amorphous Ta2O5 sandwiched between TiN(001) electrodes with 5.2 additional O atoms/nm², Ti atom (bonded to 4 O at 1.82 to 2.06 Å and 1 N at 1.95 Å; bonded to the added O; 1.9 Å into the amorphous Ta2O5 from the electrode's outer plane) at interstitial O (1.8 Å into the amorphous Ta2O5 from the electrode's outer plane) in a stack by r2SCAN ΔSCF (remark: atoms' shifts narrowly missed their lab check; one small model of the interface; includes a wider rearrangement of the stack; atoms move off their sites; a final state screened by an electron from the metal, up to 1 eV under the poorly screened one) => core-level Ti 2p3/2 binding energy (from the Fermi level, calibrated to one measured line) 456.58 eV, core-level Ti 2p binding-energy shift (relative to the mean line inside the electrode without the defect) 1.53 eV
COOH* on Mo(321) with C5H5 preadsorbed at 2.4 nm⁻², supercell area of 1.67 nm² by RPBE//rev-vdW-DF2 (remark: the same calculation in rev-vdW-DF2 missed its lab check on clean surfaces; the layer has a lower arrangement that the search missed; the clean surface's cell may differ in width) => change in adsorption energy from the clean surface (positive if weaker) 0.62 eV
TiO2 (space group I41/amd), anatase structure, uniaxial tension along [110], all other stress components relaxed by DFT (PBEsol) => true tensile stress (at 1% tensile strain) 1.69 GPa, true tensile stress (at 2.5% tensile strain) 4.29 GPa, true tensile stress (at 5% tensile strain) 8.70 GPa
O substituting for N at the Σ13 (510)[001] symmetric tilt grain boundary in rock-salt TiN, substituting for N 1.0 Å from the boundary plane, one solute atom per 0.91 nm² by DFT (r2SCAN) (remark: not checked against measurements) => segregation energy from a substitutional site in bulk TiN (negative if bound) -0.40 eV
amorphous indium-gallium oxide (3:1 In:Ga), O atom (bonded to 2 In and 1 Ga; 3.53 Å from the defect) at an O vacancy (charge +2; the missing O was bonded to 4 In; nearest metals In at 2.2 Å, In at 2.4 Å, In at 2.7 Å, In at 2.7 Å and In at 3.3 Å) by DFT (r2SCAN) (remark: not checked against measurements; a learned potential made the glass; includes a lasting rearrangement of the glass; without the cell's charged background, about 0.2 eV higher per unit of positive charge; with the core hole its sign may differ) => initial-state O 1s binding-energy shift (relative to its element's mean in the defect-free film) -0.23 eV, initial-state O 1s binding-energy shift (relative to the same atom without the defect) 0.08 eV
reaction Al(EtCp)I* → AlI* + (EtCp)* on Al/Ir-terminated IrAl(110) by harmonic transition-state theory on RPBE//rev-vdW-DF2 (remark: an adsorbate's ring lies on the surface, and has nearly left its metal) => log10 of the forward rate constant in s⁻¹ (200 °C) 12.1, log10 of the forward rate constant in s⁻¹ (300 °C) 12.3, log10 of the forward rate constant in s⁻¹ (400 °C) 12.5
beta-Si3N4 (space group P63/m), complex of Si-site B and Si on the N site, charge +1, spin 1/2, on the N site with 3 Si at a mean 1.73 Å, about C1 symmetry, nucleus: Si with 4 N at 1.72 to 1.75 Å, 4.04 Å from the atom with the most spin by r2SCAN on HSE06 geometries => net spin on the atom (in its Voronoi cell) 0.011 electrons
Si on C's site near the interface of nitrided SiO2 on the polar faces of 4H-SiC, 0.7 Å into the 4H-SiC from interface 1, the Si face, (0001), of 4H-SiC against nitrided SiO2, at a site bonded to 4 Si by DFT (r2SCAN) (remark: one site in one model; includes a wider rearrangement of the stack; its rebonding leaves an atom further out short of a bond; not converged with the cell's size; the same calculation in HSE06 missed its lab check) => effective correlation energy U (charge +3) -1.12 eV
amorphous gallium-zinc oxide (1:2 Ga:Zn), Ga atom (bonded to 4 O; 3.87 Å from the defect) at interstitial H (charge -1; as H on metal; nearest metals Zn at 1.6 Å, Zn at 1.8 Å, Ga at 3.2 Å, Ga at 3.4 Å and Zn at 3.5 Å) by DFT (r2SCAN) (remark: not checked against measurements; a learned potential made the glass; usually not the lowest form at this charge; includes a lasting rearrangement of the glass; without the cell's charged background, about 0.2 eV higher per unit of positive charge; with the core hole its sign may differ) => initial-state Ga 1s binding-energy shift (relative to its element's mean in the defect-free film) 0.21 eV, initial-state Ga 1s binding-energy shift (relative to the same atom without the defect) -0.01 eV
second transition state of water attack on the GaAs model cluster Ga(OH)2(H2O)-AsH2 in aqueous solution (Ga–As cleavage pathway), 3 further explicit waters, in pure water, hydrolysis; at this point: Ga-As breaks by B3LYP-D4/C-PCM => Ga-As distance (bond to the leaving group) 2.947 Å, magnitude of the imaginary frequency 31 cm-1
h-BN (space group P63/mmc), C on B's site next to a vacancy of B, at the measured lattice, charge 0, spin 1, about Cs symmetry, nucleus: N with 2 B at 1.40 Å, with the most spin by DD-PBE0 on HSE06 geometries (remark: not fully relaxed) => isotropic ¹⁴N hyperfine coupling a 44.3 MHz, axial ¹⁴N hyperfine coupling b (A∥ = a + 2b) 19.7 MHz, quadrupole coupling eQVzz/h of ¹⁴N 4.10 MHz, net spin on the atom (in its Voronoi cell) 0.802 electrons
hydrogen-covered GaN(0001), neutral P atom on N's site, H coverage of 3/4 monolayer, surface supercell of 1.05 nm² by HSE06-D3(BJ)//r2SCAN+rVV10 (remark: r2SCAN+rVV10 missed its lab check) => segregation energy from the sixth atomic layer to the second atomic layer (negative if favourable) -1.16 eV